DFT results

C2H5(ads) → CH3CH(ads) + H(ads) on TiSi(210) (Si termination, b < c < a setting) by harmonic transition-state theory on optB88-vdW//rev-vdW-DF2 (remark: the same calculation in rev-vdW-DF2 missed its lab check on barriers; the barrier may be too low, as DFT didn't follow the whole path) → log₁₀ of the forward rate constant kf (s⁻¹) at 200 °C 6.0, log₁₀ of the forward rate constant kf (s⁻¹) at 300 °C 7.1, log₁₀ of the forward rate constant kf (s⁻¹) at 400 °C 7.9, log10 of the reverse rate constant in s⁻¹ at 300 °C, per site at unit coverages 5.0
the gas-phase ion-pair formation e⁻ + GaMeI2 → GaI2⁻ + CH3⁺ + e⁻ by r2SCAN-D4//ωB97X-D3(BJ) (remark: not checked against measurements) → thermochemical threshold Eth(0 K) 9.85 eV
rutile-structured TiO2 with Ti-site Si substitution (1 in 8 f.u.), (101) film coherently strained to SnO2, space group P1, axes of the ideal rutile cell by r2SCAN+rVV10 (remark: this method missed its lab check; the cell is polar, so this may be a frozen ferroelectric's response; r2SCAN+rVV10 missed a lab check of how strain shifts anatase's soft mode; undoped rutile TiO2 comes out much too soft) → soft-mode frequency (E ∥ a) 91 cm^-1, soft-mode frequency along the b axis 59 cm^-1, frequency of the soft mode polarized along c 114 cm^-1, fraction of the a-axis ionic permittivity due to the soft mode 0.26, soft-mode share of the b-axis lattice permittivity 0.38, soft-mode share of the c-axis lattice permittivity 0.19
prereaction complex for the ligand exchange TaI5(g) + SiH3N(CH3)2(g) → Ta(N(CH3)2)I4(g) + SiH3I(g), S = 0 by ωB97X-D3(BJ) → r_Si–I (bond formed during the reaction) 3.40 Å, Si–I Mayer BO (bond made in the reaction) 0.07
elementary step Mo(NH)(OH)* → MoO(NH)* + H* on β-Mo2N(001) (Mo/N termination) by RPBE//rev-vdW-DF2 → activation energy (Ea) relative to the adsorbed reactant state 0.89 eV
a-InZnO (In:Zn = 1:5), Zn atom (neighbours O at 1.87, 1.91, 1.98 and 2.01 Å; nearest metal Zn at 2.77 Å; 3.29 Å from the defect) at interstitial H (charge 0; as H on metal; nearest metals Zn at 1.7 Å, Zn at 1.8 Å, Zn at 2.1 Å, Zn at 3.0 Å and Zn at 3.1 Å) by LAK on r2SCAN geometries (remark: a learned potential made the glass; the structure isn't a minimum in HSE06; this form is never the stable one in HSE06) → s-channel spin population in the atom's projector augmented-wave sphere -0.002 electrons, np↑ − np↓ within the atomic PAW sphere -0.002 electrons, spin-up minus spin-down d occupation in the atom's PAW sphere 0.012 electrons
O_3≡Si• defect near the SiO2/Si(001) interface (model 3), 3.6 Å into the amorphous SiO2 from interface 2, total charge 0, reaction: Si• + NH3 → Si-NH2 + H by HISS (remark: one path at one site in one model; the bonds that change differ from those named; the products have a lower arrangement; not checked against measurements) → activation energy of the reverse reaction 0.57 eV
MoSF + F channel of gas-phase MoSF2 dissociation by ωB97M-V//ωB97X-D3(BJ) (remark: not checked against measurements) → bond dissociation energy D_0 5.32 eV
Mg + In system (two neutral atoms in free space), lowest-energy electronic state found by scalar-relativistic r2SCAN → energy spacing of the two most stable electronic configurations identified at an interatomic distance of 1.8 Å 0.31 eV, energy spacing of the two most stable electronic configurations identified at an interatomic distance of 2 Å 0.06 eV, energy spacing of the two most stable electronic configurations identified at an interatomic distance of 2.2 Å 0.42 eV, energy spacing of the two most stable electronic configurations identified at an interatomic distance of 2.4 Å 0.74 eV, energy spacing of the two most stable electronic configurations identified at an interatomic distance of 2.6 Å 0.71 eV, energy spacing of the two most stable electronic configurations identified at an interatomic distance of 2.8 Å 0.50 eV
gas-phase reaction CH2CCHCCH → CHCCHCCH + H by a collision-limit estimate on r2SCAN-D4//PBE0-D3(BJ) with Lindemann falloff (remark: not checked against measurements) → upper bound on the rate constant as log10(k/s⁻¹), 300 °C, 100 Pa N2 -14.2
cubic Y2O3, vacancy–silicon complex (VY–SiY), charge -2, C1 symmetry, local vibrational mode: the 2nd highest of 4, mainly a stretch of O-Si by RPBE at r2SCAN's lattice (remark: its lab check passed, but had no case like this) → harmonic vibrational frequency 752 cm^-1
molecular O2 interstitial defect in amorphous InGaO (In/Ga = 1/1), void-adjacent site where it sits as triplet O2 in charge state 0, neither O bonded to a metal by HISS (remark: a learned potential made the glass; not checked against measurements, and a related check on crystals missed; one site in one model) → effective correlation energy U_eff 0.75 eV
amorphous Si3N4 with 4.3 NH2 and 4.3 NH per nm², reaction Ru(tmm)(CO)3 → Ru(tmm)(CO)2* + CO (Ru(tmm)(CO)3 = tricarbonyl(trimethylenemethane)ruthenium) at a full inhibitor layer of butanoic acid (bound by nPrCOOH + NH2* → C4H7O2* + NH3; 4.3 per nm²), 1.16 nm² cell by rev-vdW-DF2//r2SCAN+rVV10 (remark: not checked against measurements; from a constrained structure, not a true saddle; its edge-sharing tetrahedra may be unusually reactive; one patch of a glass that a learned potential made; the slab has a lower form) → ETS relative to the separated reactants 3.21 eV, Ea from the adsorbed state 3.72 eV, change in transition-state energy due to the inhibitor (inhibited − uninhibited, most favorable site on each) 2.22 eV
gas-phase reaction Al(CH3)2Cl → Al(CH3) + CH3Cl by PBE0-D3(BJ) (remark: not checked against measurements) → ΔrH(298 K) 348.5 kJ mol⁻¹, ΔS_rxn (298 K, 1 bar) 118 J/(mol K)
the 180° domain wall on (100) in polar orthorhombic (Pca21) ZrO2, with the tetragonal pattern kept and the polar layers in register, strained across the polar axis by +3% along a and 0% along b by r2SCAN+rVV10 (remark: not checked against measurements) → calculated electronic band gap (of a single domain, on the supercell's k-mesh) 4.36 eV, calculated electronic band gap (with the walls, on the supercell's k-mesh) 4.40 eV, valence band maximum referenced to the monodomain VBM -0.01 eV, Ec − Ec(single domain) 0.03 eV
gas-phase ligand exchange MoCp2Cl2 + AlH3 → MoHCp2Cl + AlH2Cl by PW6B95-D3(BJ)//ωB97X-D3(BJ) (remark: not checked against measurements) → ΔrH(298 K) -112.2 kJ mol⁻¹
gaseous AlF2I⁻, doublet, anion of: difluoroiodoaluminium by ωB97X-D3(BJ) → center-to-ligand Al-F separation 1.699 Å, Al–I interatomic distance 2.615 Å, ∠F–Al–F 110 deg, θ(F–Al–I) 107 deg
a-SiO2 slab with 4.1 surface OH per nm², reaction [C4H12NSi]* + Ru(C6H6)(chd) → [C4H12NSi]Ru(C6H6)* + chd (Ru(C6H6)(chd) = (benzene)(1,3-cyclohexadiene)ruthenium) at a full inhibitor layer of bis(dimethylamino)dimethylsilane (bound by SiMe2(NMe2)2 + H* → SiC4H12N* + C2H7N; 2.1 per nm²), less one molecule per cell,, supercell area 1.45 nm², p_gas = 10 Pa by transition-state theory on rev-vdW-DF2//r2SCAN+rVV10 (remark: not checked against measurements; a spectator ligand has slipped on or left its metal; an unconfirmed saddle; one patch of a glass that a learned potential made; the reference layer relaxed to a lower form; the slab has a lower form; with estimated vibrations) → log10 of the forward rate constant from the adsorbed state (s⁻¹) at 250 °C -12.7
amorphous sp²-BN, one H2 molecule, lowest-energy site in one cell, centered 3.05 Å from the nearest atom of the pristine glass, shortest contact H–B 2.97 Å by PBE0-D3(BJ) on r2SCAN+rVV10 geometries (remark: not checked against measurements; the glass is a bond-switching model; for the intact gas, which may also react with the glass) → E(host + dissolved gas) − E(host) − E(free gas) -0.16 eV
O interstitial defect in amorphous InGaZnO4, cooling rate = 270 K/ps, at a site where it rests at charge 0 as a peroxide ion, with O bonded to Ga at 1.98 Å, Ga at 2.12 Å, and O bonded to In at 2.09 Å, In at 2.22 Å by HSE06 (remark: a learned potential made the glass; not checked against measurements, and a related check on crystals missed; the RPA puts such levels lower in energy; one site in one model) → transition level ε(2-/0) measured down from the CBM 1.25 eV
Ru(CH2CHCHCH2)* → Ru(CH2CHCCH2)* + H* on Ru(10-15) by r2SCAN+rVV10//rev-vdW-DF2 (remark: this method puts whole depositions too far uphill) → reaction energy E_rxn, non-interacting separate adsorbates 0.09 eV
gaseous SiF3(OH) by PBE0-D3(BJ) → distance from the central Si to the ligand F atom 1.572 Å, distance from the central Si to the ligand O atom 1.604 Å, IAO charge on the central Si 2.08 e, q_Bader(Si), central atom 3.33 e
the gas-phase reaction Mo(NtBu)2(NEt2)2 → Mo(NtBu)2(NEt2) + NEt2 by a collision-limit estimate on r2SCAN-D4//PBE0-D3(BJ) (remark: not checked against measurements) → upper bound on log10(k∞/s⁻¹) at 200 °C -11.5, upper bound on log10(k∞/s⁻¹) at 300 °C -5.8, upper bound on log10(k∞/s⁻¹) at 400 °C -1.7
gaseous LaO, name: lanthanum monoxide by B2GP-PLYP-D3(BJ)//ωB97X-D3(BJ) (remark: not checked against measurements; the ion may have a lower form) → adiabatic electron affinity 0.94 eV, vertical photodetachment energy of the anion 1.00 eV